Compound & Space group & System & Functional & Electron affinity [eV] \\
\hline
X1-Gd2SiO5 & - & (10-1) facet, O-terminated, with 2 O beneath, from the bulk band edges & DFT-r2SCAN & 2.0 \\
InO & No. 139 & (100) facet, InO-terminated, with InO beneath, from the bulk band edges & DFT-r2SCAN & 3.9 \\
YAg3P2S8 & C2/c & (110) surface, ending in AgS over Ag and S, from the bulk band edges & DFT-HSE06 & 2.8 \\
LaLuO3 & Pnma & (010) surface, ending in half a plane of LaO over O, from the bulk band edges & DFT-r2SCAN & -0.7 \\